{"formula": "SiO2 (amorphous, 4.1 surface OH per nm²)", "case": "C atom (in a molecule with no bond to the surface; bonded to 2 F and C; one of 2 alike) of intact adsorbed hexafluorobutadiene, coverage 0.69 per nm²", "xc": "r2SCAN on r2SCAN+rVV10 geometries", "remark": "one small patch, and a learned potential made the glass; the surface is metastable, as it has a lower form", "ground-state q_Bader(C) [e]": 1.29, "Bader charge of C with the core hole (hole charge included) [e]": 0.30, "change in adsorbate Bader electron population from the ground state to the core-hole state (overestimates electron transfer)": 0.06, "range (max − min) of C 1s shifts over like atoms in the initial-state approximation [eV]": 0.09}
{"formula": "clean Ru(0001)", "case": "C atom (in C2H5S; bonded to 3 H and C) of the adsorbed product of the step EtSH → SEt* + H* (EtSH dissociates at a bond to H), coverage 0.99 per nm²", "xc": "r2SCAN on r2SCAN+rVV10 geometries", "remark": "the product may have lower forms", "ground-state q_Bader(C) [e]": -0.03, "Bader charge of C with the core hole (hole charge included) [e]": -1.11, "change in adsorbate Bader electron population from the ground state to the core-hole state (overestimates electron transfer)": 0.49}